First-principles data

beryllium (0001) [P63/mmc] on a silver sulfate (001) [Fddd] substrate
functional: r2SCAN+rVV10
remark: this method failed a lab check: work of separation
interfacial work of separation: 1.38 J m-2

HoAuSn (100) [F-43m] grown on barium stannate (100) [Pm-3m]
functional: r2SCAN+rVV10 with HSE06 band edges
remark: 4f levels left out
ΔE_v (HoAuSn relative to BaSnO3): 3.62 eV
ΔE_c (HoAuSn relative to BaSnO3): 1.08 eV

TmAu (110) [Pm-3m] on a Sc5Ge3 (10-10) [P63/mcm] substrate
functional: r2SCAN+rVV10
interfacial work of separation: 2.16 J m-2
minimum interfacial distance: 2.61 Å
Φ(TmAu) − Φ(Sc5Ge3): -0.975 eV

strontium fluoride (111) [Fm-3m] grown on antimony telluride (0001) [R-3m]
functional: r2SCAN+rVV10 with HSE06 band edges
ΔE_v (SrF2 relative to Sb2Te3): -4.35 eV
ΔE_c (SrF2 relative to Sb2Te3): 4.51 eV

sodium (110) [Im-3m] on a silicon carbide (110) [F-43m] substrate
functional: r2SCAN+rVV10
minimum interfacial distance: 2.43 Å
dipole-induced potential shift at the interface: -1.86 eV

thorium monoselenide (100) [Fm-3m] on a cadmium sulfide (100) [F-43m] substrate
functional: r2SCAN+rVV10
remark: this method failed a lab check: work of separation
interfacial work of separation: 1.21 J m-2

interface between platinum digermanide and germanium (110)
functional: r2SCAN with HSE06 band edges
electron Schottky barrier: 0.737 eV
hole Schottky barrier: -0.0842 eV

Pmmn Cu3Ge(100) on Fddd TiGe2(010)
functional: r2SCAN+rVV10
interfacial work of separation: 1.85 J m-2
minimum interfacial distance: 2.37 Å
Φ(Cu3Ge) − Φ(TiGe2): 0.180 eV